compound & space group & system & theory & remark & result \\
\hline
hydroxylated h-La2O3(0001) with 10.0 OH nm⁻² & - & Cl atom (bonded to 3 La of the surface) of reacted Cl2 (split into 2 × Cl (on La)), at a coverage of 0.83/nm² & PBEsol ΔSCF on r2SCAN+rVV10 geometries & its lab check passed, but had no case like this; one of several forms of this termination; the surface is metastable, as it has a lower form; other products may be lower; a little less sure, as it converged slowly & Cl 2p3/2 binding energy (referenced to the vacuum level of the adsorbate-free surface, calibrated to one measured line) 202.08 eV \\
aqueous oxidation of the Si-H bond of Si(SiH3)(CH3)(OH)-H (a cluster model of silicon with carbon) by peracetic acid & - & 3 extra explicit H2O, [etchant] = 1 M, one-step oxidation, not the lowest path found & PBE0-D3(BJ)/SMD//B3LYP-D4 & this method missed its lab check & Gibbs free energy barrier at 25 °C (largest rise from the reactants or any preceding minimum) 104.8 kJ mol⁻¹ \\
O-vacancy defect near the interface of an amorphous La2O3 film on amorphous SiO2 & - & 1.6 Å into the a-SiO2 from interface 1 & HSE06 & one site in one model; the defect moves or rebonds away from this site; this method missed its lab check & (+2/0) charge transition level above the VBM of amorphous La2O3 2.52 eV \\
sapphire (Al2O3) & - & Si dopant on an Al site complexed with a Zr dopant on an Al site, charge -1, spin 1/2, about C1 symmetry, nucleus: Al with 6 O at 1.73 to 2.03 Å, 2.89 Å from the atom with the most spin & HSE06 & this charge is never the stable one; the isotropic part lacks core polarization & ²⁷Al Fermi contact coupling A_iso 27.6 MHz; b(²⁷Al) = (A∥ − A_iso)/2 0.79 MHz \\
initially bare bixbyite Y2O3(111), after adsorbing 4.6 HBr per nm² & - & 1.94 nm² cell & r2SCAN+rVV10 & a rebuilt layer, which a real surface needn't reach & number of broken back bonds per cell 4 \\
F2 adsorbed on hydroxylated β-Ga2O3(010) with 5.8 terminal OH and 5.8 bridging OH per nm² & - & molecularly adsorbed at 0.73 per nm² & ωB97M-V//r2SCAN+rVV10 & not checked against measurements; partly dissociated, with a bond stretched by over 18%; at best metastable, as a reacted form is lower in r2SCAN+rVV10 & energy of adsorption, negative when adsorption is favorable 0.41 eV \\
additional S atom in a-Ta36Si14N50 & - & averaged over supercells, no ZPE correction & RPBE on rescaled r2SCAN geometries & not checked against measurements; a cell of the glass isn't fully settled; the settled glass's own saddles weren't calculated, which makes the barrier unsure; a most stable site has a host atom moved to another place, and a lower one may have been missed; leaves out a cell with no converged saddle; for H in metallic glasses such barriers are mostly above the measured ones; a learned potential made the glass & Ea,diff 3.49 eV \\
gas-phase ion-pair formation e⁻ + Ti(SiMe3)(OMe)3 → Ti(OMe)3⁺ + SiMe3⁻ + e⁻ & - & - & PBE0-D3(BJ)//ωB97X-D3(BJ) & not checked against measurements & thermochemical onset at 0 K 7.87 eV \\
reaction of [Sn(C2H4NO2)(H2O)2]⁺ with C2H4NO2⁻ in water yielding dissolved [Sn(C2H4NO2)2] plus 2 H2O & - & ligand, in any protonation state: glycinate & LC-ωPBE-D3(BJ)/SMD//B3LYP-D4 with no outer waters & the same calculation in ωB97M-V/SMD missed its lab check; the method's mean absolute error on like measurements is 10.4 log units & base-10 logarithm of the binding constant K at 25 °C 15.1 \\
a-InGaZnO4 & - & In atom (bonded to 6 O; 3.70 Å from the defect) at an O vacancy holding one H (charge -1; as H on metal; the missing O was bonded to 2 In and 2 Zn; nearest metals Zn at 1.8 Å, Zn at 2.0 Å, In at 2.1 Å, In at 2.6 Å and Zn at 3.8 Å) & r²SCAN & such values missed their lab check, which had only other elements; a learned potential made the glass; it may ionize in a larger cell; metals trap two of the electrons, and in HSE06 such forms are almost never as stable as charge +1 & ¹¹⁵In nuclear quadrupole coupling constant (C_Q) -95 MHz; asymmetry parameter of the nuclear quadrupole interaction 0.51 \\
4H-CSi & - & Al dopant on a Si site complexed with a Cl dopant on a C site, 4H polytype, charge -1, spin 1/2, on the hexagonal site of C and the quasi-cubic site of Si, about C1 symmetry, nucleus: C with 4 Si at 1.88 to 1.89 Å, 4.39 Å from the atom with the most spin, mean of 2 alike & HSE06 & - & smallest-magnitude principal value of the ¹³C hyperfine tensor 23.1 MHz; intermediate-magnitude principal value of the ¹³C hyperfine tensor 23.1 MHz; largest-magnitude principal component of the carbon-13 HFC tensor 26.9 MHz; part of the ¹³C hyperfine constant a_iso due to core-electron spin polarization -0.76 MHz \\
non-crystalline In-Ga oxide of metal composition In:Ga = 1:1 & - & In atom (bonded to 5 O; 3.73 Å from the defect) at an O vacancy with one H 2.1 Å away (charge -1; as H on metal; the missing O was bonded to 2 In and 1 Ga; the metals nearest to the vacant site are Ga at 1.6 Å, In at 2.0 Å, In at 2.2 Å, In at 3.7 Å and Ga at 3.7 Å) & HSE06 on r2SCAN geometries & such values missed their lab check, which had only other elements; a learned potential made the glass; it may ionize in a larger cell; metals trap two of the electrons, and in HSE06 such forms are almost never as stable as charge +1 & ¹¹⁵In nuclear quadrupole coupling constant (C_Q) 245 MHz \\
Ga solute at the (11-21)[1-100] symmetrical tilt grain boundary in hcp Ru & - & A = 0.84 nm² per solute & r²SCAN & not checked against measurements; the host has moments that may be an artifact & E(solute at its most stable site on either fracture surface) − E(solute on a substitutional site in bulk Ru) -2.01 eV \\
tetragonal O2Zr & - & Ti dopant on a Zr site & DD-RSH-CAM & this charge state isn't settled & nearest-neighbor Ti-O distance (charge state -3) 2.15 angstrom; Ti dopant offset from the lattice site at q = -3 0.21 angstrom \\
the aqueous conversion of [Bi(C10H12N2O8)(H2O)2]⁻ (dodecahedral, singlet, ligand bound by 2 amine N and 4 carboxyl O) to [Bi(C10H12N2O8)]⁻ (octahedral, singlet, ligand bound by 2 amine N and 4 carboxyl O) & - & balanced by liquid water; ligand, in any protonation state: ethylenediaminetetraacetate & r2SCAN-D4/SMD//B3LYP-D4 with no outer waters & not checked against measurements & standard Gibbs energy change at 25 °C -12.7 kJ mol⁻¹ \\
non-crystalline Ga-Zn oxide of metal composition Ga:Zn = 1:2 & - & O atom (bonded to 1 Ga and 3 Zn at 1.84 to 2.18 Å), quenched sample no. 3, free of defects & LAK on r2SCAN geometries & such values missed their lab check; a learned potential made the glass; the sign means little, as η is near 1 & electric quadrupole coupling constant C_Q of the O-17 nucleus 2.79 MHz \\
dissociation of adsorbed SiFN(CH3)2 into adsorbed N(CH3)2 and SiF on the Si-terminated Mo5Si3(110) surface & - & - & harmonic transition-state theory on optB88-vdW//rev-vdW-DF2 & the same calculation in rev-vdW-DF2 missed its lab check on barriers & log10 of the rate constant of the forward reaction in s⁻¹ at 200 °C 1.0; log10 of the rate constant of the forward reaction in s⁻¹ at 300 °C 2.9; log10 of the rate constant of the forward reaction in s⁻¹ at 400 °C 4.2; log10 of the reverse rate constant in s⁻¹ at 300 °C, per site at unit coverages 2.2 \\
antipolar orthorhombic (Pbca) ZrO2 with Se on 6.25% of the anion sites & - & unstrained Zr32O60Se4 supercell & HSE06 on r2SCAN+rVV10 geometries & not checked against measurements & highest occupied level relative to that of the polar Pca2_1 phase, aligned at the anions 0.11 eV; E_CBM − E_CBM(polar Pca21 phase), aligned at the anions -0.12 eV \\
reaction SiH2I2* → SiH2I* + I* on Si-terminated IrSi(011) (axes b < a < c) precovered with 2.5 CH2CHCH2 per nm² & - & A = 1.57 nm² & rev-vdW-DF2 & this method missed its lab check on clean surfaces' barriers; it may split as it lands; the saddle is mainly another motion than the bond's breaking & ETS − EIS, with the adsorbed reactant as initial state 0.74 eV \\
wurtzite InN & P6_3mc, #186 & C dopant on a N site, charge 0, 1 unpaired e⁻, defect conc. 1E20/cm³ & r2SCAN + T-matrix and Boltzmann transport & this method missed its lab check; leaves out scattering by the defect's spin or reorientation; rough, as its electronic state depends on the k-points; sensitive to a small gap between the defect's levels & average phonon-defect scattering rate at 0.5 THz due to force-constant changes only 0.13 ns⁻¹; average phonon-defect scattering rate at 1 THz due to force-constant changes only 2.3 ns⁻¹; average phonon-defect scattering rate at 1.5 THz due to force-constant changes only 16 ns⁻¹; average phonon-defect scattering rate at 2 THz due to force-constant changes only 50 ns⁻¹; average phonon-defect scattering rate at 3 THz due to force-constant changes only 25 ns⁻¹; average phonon-defect scattering rate at 4 THz due to force-constant changes only 19 ns⁻¹ \\
adsorbed zinc cluster of 6 atoms on the clean Ta-terminated θ-TaN(0001) surface & - & unreacted adsorbed state & RPBE & the same calculation in r2SCAN+rVV10 missed its lab check; a larger cell may hold a lower, longer shape & heaped or upright form energy, taken relative to the flat-lying form 0.33 eV \\
Mo(OH)2Cl2 + H2O → Mo(OH)3Cl + HCl (gas-phase protonolysis) & - & - & transition-state theory with Eckart tunneling on ωB97M-V//ωB97X-D3(BJ) & this method missed its lab check on rates; overstated, as the saddle lies below the reactants & decadic logarithm of the fraction of reactive collisions in the infinite-pressure limit at 100 °C -4.5; decadic logarithm of the fraction of reactive collisions in the infinite-pressure limit at 200 °C -4.2; decadic logarithm of the fraction of reactive collisions in the infinite-pressure limit at 300 °C -4.2; decadic logarithm of the fraction of reactive collisions in the infinite-pressure limit at 400 °C -4.2 \\
C2/m β-Ga2O3 with 1.67% Bi substitution on the Ga sublattice (6.3×10²⁰ dopants/cm³) & - & periodic supercell, dopant charge state q = 0, site next to 6 O, undoped r2SCAN cell parameters, SOC not included & TASK on r2SCAN geometries & not checked against measurements; one dopant per cell can't show mixed charge states & free carriers per dopant in the host bands 0.00 \\
wurtzite GaN & P6_3mc, #186 & Re dopant on a Ga site, charge +3, spin 1/2, about Cs symmetry, nucleus: N with 1 Re at 1.86 Å and 3 Ga at 2.06 to 2.14 Å, 1.86 Å from the atom with the most spin & HSE06 & - & ¹⁴N isotropic hyperfine coupling constant -1.68 MHz; nitrogen-14 anisotropic hyperfine parameter (A∥ − a)/2 2.83 MHz; ∫(ρ↑ − ρ↓) dV over the atom's Voronoi cell 0.040 electrons; local p-channel spin population (PAW-sphere projection) 0.013 electrons \\
Os & P63/mmc & Nb migration by the vacancy mechanism, on Os's site, paired with a vacancy of Os & r²SCAN & - & Bader charge of Nb in the lowest-energy configuration 1.44 e; magnetic moment of Nb in the lowest-energy state 0 μB; relaxation volume in the lowest-energy state -0.8 Å^3; minimum Nb-Os distance in the ground state 2.67 angstrom \\
SiTi & Pnma, #62 & Ir dopant on a Ti site & PBEsol on r2SCAN geometries & not checked against measurements & defect formation energy of dissolved Ir, chemical potentials fixed by bulk Ir and bulk Ti 1.79 eV \\
initially bare Au(100), after adsorbing 5.9 I per nm² & - & reaction I(g) → I(surface), 1.34 nm² cell & rev-vdW-DF2//r2SCAN+rVV10 & r2SCAN+rVV10 missed its lab check & mean reaction energy between zero coverage and this coverage -2.32 eV \\
hydroxylated m-HfO2(-111) (2.3 terminal + 2.3 bridging OH nm⁻²) after 3.1 nm⁻² OH → Cl exchanges & - & one impact of a neutral 25 eV Ar atom, projectile launched perpendicular to the surface, aimed to miss hafnium 1.4 Å deep by 0.33 Å and oxygen 0.9 Å deep by 1.66 Å, 0 K substrate, depths taken from the highest host atom, negative above it & r2SCAN molecular dynamics & one trajectory, not a mean & ΔE_pot(t = 132.5 fs) 7.38 eV; ΔE_pot(t = 254 fs) 5.72 eV \\
amorphous mixed oxide of indium, gallium and zinc in the atomic proportions 1:2:1 & - & O atom (neighbours Ga at 1.84 Å (which has 5 O), Ga at 1.86 Å (5 O), Zn at 2.08 Å (5 O), Zn at 2.09 Å (4 O)), quenched sample no. 5, free of defects, convolved with a 1 eV broadening function, energies calibrated on the observed peak of ZnO & r2SCAN with half a core hole & not checked against measurements; a learned potential made the glass & absolute height of the 1st of 2 peaks in the oxygen K-edge absorption spectrum 0.83 Mb; σ_peak (O K-edge, 2nd of 2 peaks) 1.15 Mb \\
amorphous mixed oxide of indium, gallium and zinc in the atomic proportions 1:3:6 & - & O atom (bonded to 3 Ga at 1.88 to 1.92 Å), quenched sample no. 8, free of defects & r2SCAN with semicore states & such values missed their lab check; a learned potential made the glass & electric quadrupole coupling constant C_Q of the O-17 nucleus 4.51 MHz \\
β-Si3N4(0001) slab with 6.0 NH2 and 6.0 NH surface sites per nm² & - & reaction N-H* + N-ZnEt* → (N)2Zn* + C2H6 (later ligand exchange; following N-H* + ZnEt2 → N-ZnEt* + C2H6; the grafted Zn is bonded to one N and one NH2 of the surface), simulation cell of area 1.50 nm² & transition-state theory on rev-vdW-DF2//r2SCAN+rVV10 & r2SCAN+rVV10 missed its lab check on barriers; a lower path may exist; may be largely strain & decimal log of the per-second rate constant for surmounting the reaction barrier at 100 °C -8.0; decimal log of the per-second rate constant for surmounting the reaction barrier at 200 °C -3.5; decimal log of the per-second rate constant for surmounting the reaction barrier at 300 °C -0.7; decimal log of the per-second rate constant for surmounting the reaction barrier at 400 °C 1.4 \\
NTi2 & P4_2/mnm, #136 & B bound to the N vacancy, B coordinated by 6 Ti, vacancy formation energy included, referenced to α-rhombohedral B and elemental N & RPBE on rescaled r2SCAN geometries & not checked against measurements & heat of solution without zero-point correction 2.48 eV \\